| Formula | System | Method | S 3p share of the orbital emptied by vertical ionization [%] | Mo 4d share of the orbital emptied by vertical ionization [%] | F 2p share of the orbital emptied by vertical ionization [%] | Root-mean-square radius of the orbital emptied by vertical ionization [Å] |
|---|---|---|---|---|---|---|
| gaseous MoF5(SH) | name: pentafluoro(sulfanyl)molybdenum | ωB97M-V//ωB97X-D3(BJ) | 77 | 11 | 11 | 1.6 |